Simulation summary

When TaSi2 (P6222) is measured, the work function is 4.71 eV (298 K).
Task: estimate the PBE result for the hexagonal tantalum disilicide(0001) surface (8.7 Å thick film).
Answer: vacuum work function 4.34 eV

Q: What does PBE give for the Ta2ReRu(110) surface in Fm-3m (6.8 Å thick film)?
A: The vacuum work function is 4.70 eV.

Q: What does revPBE give for the V2Al5(100) surface in P4/mbm (13.4 Å thick film)?
A: The vacuum work function is 3.76 eV.

Q: What does optB88-vdW give for a freestanding sheet of HfZrSe2Te2 in P2/m (number of layers: 1)?
A: The vacuum work function is 5.12 eV.

Q: What does PBEsol give for the VTaC2(11-20) surface in R-3m (6.2 Å thick film)?
A: The vacuum work function is 4.33 eV.

Q: What does PBEsol give for the (100) surface of Ni2Cu in I4/mmm (3.7 Å film)?
A: The vacuum work function is 4.60 eV.

Q: What does PBE give for the (001) surface of W3GeSi5 in C2 (6.6 Å film)?
A: The vacuum work function is 4.48 eV.

Q: What does r2SCAN give for the In2CN(11-20) surface in R-3m (10.0 Å thick film)?
A: The vacuum work function is 4.76 eV.

Q: What does PW91 give for the Au3Ag(010) surface in C2/m (4.3 Å thick film)?
A: The vacuum work function is 4.74 eV.

Q: What does PBEsol+D3 give for a freestanding sheet of CuSbPCl in P3m1 (N = 4 layers) (remark: doubtful)?
A: The vacuum work function is 6.31 eV.

Q: What does LDA give for the dicopper tin trisulfide(010) surface in Cc (5.6 Å thick film)?
A: The vacuum work function is 5.17 eV.

Task: estimate the HSE06 result for Si substituting for Sb in a sheet of Sb2Te3 (12.5% Si) (remark: doubtful).
Answer: vacuum work function 5.14 eV

Q: What does LDA give for bismuth incorporated on the tellurium sublattice in a sheet of HfSTe (8.33% Bi doping) (remark: doubtful)?
A: The vacuum work function is 5.11 eV.

Task: estimate the PBE result for a (110) slab of YCu (ca. 7 Å thick, outermost yttrium exchanged for gadolinium).
Answer: vacuum work function 3.10 eV

Q: What does BLYP give for the (010) surface of AuCu4Al5 in Cm (6.2 Å film)?
A: The vacuum work function is 4.07 eV.

Task: estimate the PBEsol result for the (100) surface of W2MoSi6 in C2/m (11.7 Å film).
Answer: vacuum work function 4.47 eV

Q: What does PBEsol give for a (0001) slab of bismuth (ca. 8 Å thick, outermost bismuth exchanged for tin)?
A: The vacuum work function is 4.34 eV.

Task: estimate the LDA result for the (010) surface of Pt3TeSSe4 in Cm (5.7 Å film).
Answer: vacuum work function 5.61 eV

Q: What does PBEsol give for a neutral vacant selenium site in a sheet of niobium diselenide (supercell of 36 atoms)?
A: The vacuum work function is 5.08 eV.

Q: What does revPBE give for the MnP-type palladium monogermanide(010) surface in Pnma (3.6 Å thick film)?
A: The vacuum work function is 4.58 eV.

Q: What does PBE give for a (0001) slab of CoCu2 (around 13 Å thick, {111} surface in the parent cubic setting, substitutional Ag on the outermost Cu sites)?
A: The vacuum work function is 4.81 eV.

Task: estimate the PBE result for the Si3C2Ge(100) surface in C2 (5.1 Å thick film) (remark: doubtful).
Answer: vacuum work function 4.98 eV

Q: What does PBEsol give for the Th2Ag(101) surface in I4/mcm (4.5 Å thick film)?
A: The vacuum work function is 3.40 eV.

Q: What does PBEsol give for the Pt3NiSi4(010) surface in P21/m (7.1 Å thick film)?
A: The vacuum work function is 4.80 eV.